{"formula": "Nb2Bi2O", "sg": "I4/mmm", "xc": "r²SCAN+rVV10", "ρ_calc [g cm⁻³]": 8.75, "signed distance to the hull of all other phases (positive above) [meV/atom]": 181, "cohesive energy [eV per atom]": 5.05, "electronic DOS g(EF) [per eV per atom]": 0.49}
{"formula": "trigonal Ti₇V₂TlSnC₈", "sg": "P3m1", "xc": "r2SCAN", "ρ_calc [g cm⁻³]": 6.45, "cohesive energy [eV per atom]": 6.47, "electronic DOS g(EF) [per eV per atom]": 0.261}
{"formula": "cubic ScAg₃Hg₄", "sg": "Im3̄m", "xc": "r2SCAN", "ρ_calc [g cm⁻³]": 11.91, "signed distance to the hull of all other phases (positive above) [meV/atom]": 121, "cohesive energy [eV per atom]": 1.84, "electronic DOS g(EF) [per eV per atom]": 0.69}
{"formula": "orthorhombic ZnBe₂S₃", "sg": "Cmc2₁", "xc": "r²SCAN+rVV10", "ρ_calc [g cm⁻³]": 3.13, "signed distance to the hull of all other phases (positive above) [meV/atom]": 12, "cohesive energy [eV per atom]": 4.25}
{"formula": "cubic NiRuP", "sg": "F4̄3m", "xc": "r2SCAN", "ρ_calc [g cm⁻³]": 8.29, "signed distance to the hull of all other phases (positive above) [meV/atom]": -76, "cohesive energy [eV per atom]": 5.37, "electronic DOS g(EF) [per eV per atom]": 0.42}
{"formula": "cubic UTa₃", "sg": "Fm3̄m", "xc": "r²SCAN+rVV10", "ρ_calc [g cm⁻³]": 17.33, "signed distance to the hull of all other phases (positive above) [meV/atom]": 196, "cohesive energy [eV per atom]": 7.57, "electronic DOS g(EF) [per eV per atom]": 0.88}
{"formula": "triclinic Ni₂RuRe₃O₁₁F", "sg": "P1̄", "xc": "r2SCAN", "ρ_calc [g cm⁻³]": 8.63, "signed distance to the hull of all other phases (positive above) [meV/atom]": 66, "cohesive energy [eV per atom]": 5.46, "electronic DOS g(EF) [per eV per atom]": 0.19}
{"formula": "triclinic Ge₄Te₃Se₄", "sg": "P1̄", "xc": "r²SCAN+rVV10", "ρ_calc [g cm⁻³]": 5.17, "signed distance to the hull of all other phases (positive above) [meV/atom]": 50, "cohesive energy [eV per atom]": 3.28}
{"formula": "tetragonal Sc₅N₇", "sg": "P4/mmm", "xc": "r2SCAN", "ρ_calc [g cm⁻³]": 3.60, "signed distance to the hull of all other phases (positive above) [meV/atom]": 110, "cohesive energy [eV per atom]": 6.18, "electronic DOS g(EF) [per eV per atom]": 0.02}
{"formula": "cubic CaCu₂In", "sg": "Fm3̄m", "xc": "r2SCAN", "ρ_calc [g cm⁻³]": 6.40, "cohesive energy [eV per atom]": 3.21, "electronic DOS g(EF) [per eV per atom]": 0.427}
{"formula": "triclinic NaNbO₃ (sodium niobate)", "sg": "P1̄", "xc": "r2SCAN", "ρ_calc [g cm⁻³]": 3.59, "signed distance to the hull of all other phases (positive above) [meV/atom]": 52, "cohesive energy [eV per atom]": 5.90, "expt.": "NaNbO3 (lueshite, Pbcm): density 4.44 g/cm³"}
{"formula": "trigonal Ti₆GaC₅Sb", "sg": "P3m1", "xc": "r2SCAN", "ρ_calc [g cm⁻³]": 5.59, "signed distance to the hull of all other phases (positive above) [meV/atom]": 40, "cohesive energy [eV per atom]": 6.35, "electronic DOS g(EF) [per eV per atom]": 0.22}